First-principles data

At the DFT-PBEsol level, orthorhombic Fe2O5Sr3 in Immm (remark: doubtful) shows a bulk modulus of 108 GPa.